Computed values

At the vdW-DF2 level, Ti2NbVSi4 [Pmmm] shows a formation energy of -0.14 eV per atom.